Within PET-OMat-S (machine-learned potential), the (11-20) facet of silver copper bromide AgCuBr2 (R3m, #160) (8.4-Å-thick slab) is found to have a specific surface energy of 0.0 J m-2. Within PBE+D3(BJ), the (001) facet of GeO4Sn (P-421m, #113) (6.1-Å-thick slab) (remark: doubtful: it includes the strain energy of another functional's geometry) is found to have a specific surface energy of 1.2 J m-2. The (110) facet of zincblende InSb (9.4-Å-thick slab) was studied in DFT-LDA (remark: doubtful: it includes the strain energy of another functional's geometry), where its specific surface energy equals 0.5 J m-2. Within SevenNet-l3i5 (machine-learned potential), the (11-20) facet of Rh-Co compound RhCo (P-6m2, #187) (6.5-Å-thick slab) is found to have a specific surface energy of 2.1 J m-2. Within DFT-LDA, the (001) facet of gallium antimonide GaSb (Pa-3, #205) (3.8-Å-thick slab) (remark: doubtful: it includes the strain energy of another functional's geometry) is found to have a specific surface energy of 0.5 J m-2. Within PET-MAD-S 1.6 (machine-learned potential), the (001) facet of CN2Ti3 (Immm, #71) (13.6-Å-thick slab) is found to have a specific surface energy of 3.0 J m-2. The (110) facet of Sr-Hg compound SrHg (Pm-3m, #221) (14.2-Å-thick slab) was studied in RPBE, where its specific surface energy equals 0.7 J m-2. The (111) facet of fcc Ag (7.2-Å-thick slab) was studied in GGA-PBE, where its specific surface energy equals 0.8 J m-2. Measurements on Ag (Fm-3m) find a mean surface energy of 1.14 J/m² (crystal-vapor). Within GGA-PBE, the (110) surface of zinc-blende GaAs (F-43m) (22.0 Å film) (remark: doubtful: it includes the strain energy of another functional's geometry) is found to have a specific surface energy of 0.6 J m-2. Experiment gives the (110) surface of GaAs (F-43m) a surface energy of 0.86 J/m² (zinc-blende, (110) face). Within MACE-MPA-0 (machine-learned potential), the (010) facet of W-Ag compound W2Ag (Fmmm, #69) (4.4-Å-thick slab) is found to have a specific surface energy of 1.8 J m-2. Within GGA-PBE, the (100) facet of calcium nickel zinc phosphide CaNiZnP2 (I-4m2, #119) (7.7-Å-thick slab) (remark: doubtful: it includes the strain energy of another functional's geometry) is found to have a specific surface energy of 0.7 J m-2. Within PET-OMAD-S (machine-learned potential), the (100) facet of calcium palladium arsenide CaPd2As2 (I4/mmm, #139) (6.4-Å-thick slab) is found to have a specific surface energy of 0.8 J m-2. Within non-SCC DFTB (tight binding), the (11-20) facet of C2Si (P-3m1, #164) (7.3-Å-thick slab) is found to have a specific surface energy of 2.0 J m-2. The (11-20) surface of YSi2 (P6/mmm) (4.1 Å film) was studied in GGA-PBE (remark: doubtful: it includes the strain energy of another functional's geometry), where its specific surface energy equals 0.9 J m-2. The (100) surface of HfZrN (Pmn21) (4.9 Å film) was studied in PET-OMat-S (machine-learned potential), where its specific surface energy equals 2.1 J m-2. The (10-10) facet of As2S6TiTl2 (P-3, #147) (5.7-Å-thick slab) was studied in r²SCAN (remark: doubtful: it includes the strain energy of another functional's geometry), where its specific surface energy equals 0.3 J m-2.